Simulation summary

1. Y2ScIn3N6 [C2], +2.4% uniaxial strain along [001], other dimensions held: DFT-PBEsol (remark: doubtful) harmonic mean of the directional hole effective masses 0.501 mₑ
2. Sn6MgZnO8, sheet, under an in-plane biaxial strain of +1%: DFT-r2SCAN harmonic mean of the directional hole effective masses 5.333 mₑ, strain energy per atom 1.752 meV per atom, avg. in-plane σ2D (tension > 0) 0.885 N/m
3. GaAlO3 [R-3c], on the lattice of InAlO3: DFT-PBE harmonic mean of the directional hole effective masses 0.607 mₑ
4. Mg7ZnSe8 [Cmmm]: DFT-r2SCAN (remark: doubtful) harmonic mean of the directional hole effective masses 0.639 mₑ
5. ScPb2NbO6 [Pmm2], [010] axis strained uniaxially by +0.8%: DFT-r2SCAN (remark: doubtful) harmonic mean of the directional hole effective masses 0.570 mₑ
6. Mg3CdZn4O8 [Pm], strained +3% in shear between [001] and [010]: r2SCAN+D3(BJ) harmonic mean of the directional hole effective masses 0.824 mₑ
7. Ge4P2BrCl, sheet, +6% uniaxial strain in its plane, at right angles to a shortest lattice vector: DFT-PBEsol (remark: doubtful) harmonic mean of the directional hole effective masses 0.483 mₑ
8. InGaO3 [C2/m]: DFT-PBEsol (remark: doubtful) harmonic mean of the directional hole effective masses 0.608 mₑ
9. ScCdInO4 [R3m], ε_biax = -1% in the (11-20) plane: DFT-PBE (remark: doubtful) harmonic mean of the directional hole effective masses 1.661 mₑ
10. AlSb: DFT (LDA) harmonic mean of the directional hole effective masses 0.177 mₑ; vs measured: hole mass = 0.4 m_e (mean value)
11. SiGeO4 [Pnc2]: DFT-PBE (remark: doubtful) harmonic mean of the directional hole effective masses 0.960 mₑ
12. GeSi4 [R3m], [0001] axis strained uniaxially by +3%: DFT-PBEsol (remark: doubtful: the gap is so narrow that the bands may be inverted) harmonic mean of the directional hole effective masses 0.185 mₑ
13. Mo3S5Te, sheet, under an in-plane biaxial strain of +0.5%: GFN1-xTB (tight binding) harmonic mean of the directional hole effective masses 1.454 mₑ, strain energy per atom 0.465 meV per atom, avg. in-plane σ2D (tension > 0) 0.476 N/m
14. SnCP2H5I3 [Amm2]: PBE+D3(BJ) harmonic mean of the directional hole effective masses 0.796 mₑ
15. wolframite-type MgWO4 [P2/c], ε_biax = -2% in the (010) plane: DFT-r2SCAN (remark: doubtful) harmonic mean of the directional hole effective masses 1.562 mₑ
16. Mg5SnO6 [Cm]: DFT (LDA) (remark: doubtful) harmonic mean of the directional hole effective masses 4.029 mₑ
17. MgAs2O6 [P4_2/mnm]: DFT-PBE harmonic mean of the directional hole effective masses 1.571 mₑ
18. Sn4S5Se3 [Cm], [010] axis strained uniaxially by -1.5%: PBE+D3(BJ) (remark: doubtful) harmonic mean of the directional hole effective masses 0.463 mₑ
19. Zn2LaSbO6 [R-3]: DFT-PBEsol harmonic mean of the directional hole effective masses 1.565 mₑ
20. Li2CuW2O8 [P-1], +3% uniaxial strain along [100]: revPBE (remark: doubtful) harmonic mean of the directional hole effective masses 1.621 mₑ
21. Na5Cl4I [P4/mmm]: DFT (LDA) (remark: doubtful) harmonic mean of the directional hole effective masses 0.562 mₑ
22. half-Heusler ZrCoBi: DFT-r2SCAN harmonic mean of the directional hole effective masses 1.163 mₑ
23. KLiNb2O6 [R3]: DFT-PBEsol (remark: doubtful) harmonic mean of the directional hole effective masses 3.056 mₑ
24. Sc3YIn2Ga3N9 [P31m], [1-100] axis strained uniaxially by -3%: DFT-PBEsol (remark: doubtful) harmonic mean of the directional hole effective masses 0.636 mₑ